Computed values

- Ag₄In₄Sr₃ (Immm): r2SCAN meta-GGA interband ε2 (3 eV) 9.8, interband ε2 (5 eV) 3.2
- NiRhSb₂Sr (P4/nmm): r2SCAN meta-GGA interband ε2 (0.5 eV) 51, interband ε2 (0.75 eV) 37, interband ε2 (1 eV) 29, interband ε2 (1.25 eV) 17, interband ε2 (1.5 eV) 11, interband ε2 (2 eV) 8.1
- Nb₂Pd₄Pt (C2/m): r2SCAN meta-GGA interband ε2 (0.5 eV) 53, interband ε2 (0.75 eV) 38, interband ε2 (1 eV) 30, interband ε2 (1.25 eV) 32, interband ε2 (1.5 eV) 29, interband ε2 (2 eV) 27
- Sr2Pt4AgAs3 (P-4m2): r2SCAN meta-GGA interband ε2 (3 eV) 12, interband ε2 (5 eV) 5.8
- La4Ni5Cu2 (P2/m): r2SCAN meta-GGA interband ε2 (3 eV) 16, interband ε2 (5 eV) 7.3
- CuLa₂RhZn₄ (Amm2): r2SCAN meta-GGA interband ε2 (3 eV) 12, interband ε2 (5 eV) 6.9
- AuCuSn₂Sr (I-4m2): r2SCAN meta-GGA interband ε2 (0.5 eV) 27, interband ε2 (0.75 eV) 17, interband ε2 (1 eV) 11, interband ε2 (1.25 eV) 9.1, interband ε2 (1.5 eV) 7.5, interband ε2 (2 eV) 14
- Zn₃Sb₂ (trizinc diantimonide) (P-42₁m): r2SCAN meta-GGA interband ε2 (3 eV) 25, interband ε2 (5 eV) 8.6